Within HSE06 on r2SCAN geometries, an O atom (bonded to 2 Ga and 1 Zn; 2.94 Å from the defect) at an O vacancy holding one H (charge -1; as H on metal; the missing O was bonded to 2 Ga and 1 Zn; nearest metals Ga at 1.8 Å, Zn at 2.0 Å, Ga at 2.8 Å, Zn at 3.1 Å and Zn at 3.6 Å) in a-InGaZnO4 (low density, 5.24 g/cc) (remark: such values missed their lab check; a learned potential made the glass; it may ionize in a larger cell; metals trap two of the electrons, and in HSE06 such forms are almost never as stable as charge +1) is found to have a quadrupole coupling C_Q of ¹⁷O of -5.27 MHz.